First-principles data

| Compound | Symmetry | Case | Method | Calculated band gap [eV] |
|---|---|---|---|---|
| hexagonal C6N6O3 | P6_3/m | at 1 GPa | HSE06+D3(BJ) | 3.60 |
| rhombohedral CuLaO3 | - | -2.4% strain applied along the [0001] axis | HSE06 | 0.00 |